Simulation summary

[HSE06 ΔSCF on r2SCAN+rVV10 geometries] amorphous HfO2 with 6.7 OH per nm², surface Hf atom (bonded to 6 O, and to F of the adsorbate; 3.3 Å below the adsorbate-free surface's top heavy atom) beside intact adsorbed SiMe3F, coverage 0.84 per nm² (remark: its lab check passed, but had no case like this; one small patch, and a learned potential made the glass; its calibration, in a metal, may not carry over; less sure for a transition metal in a compound): EB(Hf 4f7/2) (adsorbate-free surface E_vac = 0, calibrated to one experimental line) = 20.84 eV